Calculated properties

double perovskite Sr2YSbO6, oxygen monovacancy, site 4e, (x, y, z) = (0.19, 0.02, 0.27), μ limit with the lowest defect E_form by r2SCAN with HSE06 band edges (remark: further charges may be stable) => defect formation energy E^f for a mid-gap Fermi level 1.71 eV
Se6 Sn2 Te1 [C2/m], tin-site iron, at the chemical potential limit most favorable to the defect by r2SCAN+rVV10 with HSE06 band edges (remark: further charges may be stable) => defect formation energy E^f for a mid-gap Fermi level 0.69 eV
S2 Se1 Zn3 [Cc], zinc-site lithium, Wyckoff position 4a at (0.02, 0.24, 0.5), chemical potentials most favourable to the defect by r2SCAN with HSE06 band edges => defect formation energy E^f for a mid-gap Fermi level -0.06 eV
As4 Cd1 Ga4 Se1 [R3m], selenium monovacancy, at the chemical potential limit most favorable to the defect by r2SCAN with HSE06 band edges => defect formation energy E^f for a mid-gap Fermi level 0.71 eV
half-Heusler TiPtGe [F-43m], germanium-site phosphorus, at the chemical potential limit most favorable to the defect by r2SCAN with HSE06 band edges (remark: further charges may be stable) => defect formation energy E^f for a mid-gap Fermi level 0.49 eV
Co1 Nb1 O4 [C2/m], oxygen-site nitrogen, 4i, frac. coords. 0.26 0 0.64, atomic μ fixed by the host's decomposition phases by r2SCAN with HSE06 band edges => defect formation energy E^f for a mid-gap Fermi level 3.84 eV
magnesium selenate [Pnma], oxygen-site chlorine, Wyckoff 4c, x = 0.12, y = 0.25, z = 0.79, at equilibrium with the competing phases the host would decompose into by r2SCAN with HSE06 band edges (remark: further charges may be stable) => defect formation energy E^f for a mid-gap Fermi level 2.89 eV
Cu4 S16 Zr7 [R3m], copper-site magnesium, Wyckoff position 3a at (0, 0, 0.29), chemical potentials most favourable to the defect by r2SCAN with HSE06 band edges (remark: Its formation energy is below zero at every Fermi level, so either the crystal takes up this defect in bulk, or a competing phase that would limit it isn't listed) => defect formation energy E^f for a mid-gap Fermi level -0.94 eV
ε-indium sulphide, indium-site zirconium, at the chemical potential limit most favorable to the defect by r2SCAN with HSE06 band edges (remark: further charges may be stable) => defect formation energy E^f for a mid-gap Fermi level -0.57 eV
K3NbSe4 [Pnma], Tm on K's site, site 8d at 0.06 0.55 0.29, in the growth that favours it most by r2SCAN+rVV10 with HSE06 band edges (remark: further charges may be stable) => defect formation energy E^f for a mid-gap Fermi level 2.00 eV
CdSiAsP [I212121], Al on Si's site, in the growth that favours it most by r2SCAN with HSE06 band edges => defect formation energy E^f for a mid-gap Fermi level 0.18 eV
Al1 Sr2 Te5 Y1 [Cmc21], yttrium-site zirconium, at the chemical potential limit most favorable to the defect by r2SCAN+rVV10 with HSE06 band edges (remark: further charges may be stable) => defect formation energy E^f for a mid-gap Fermi level 0.22 eV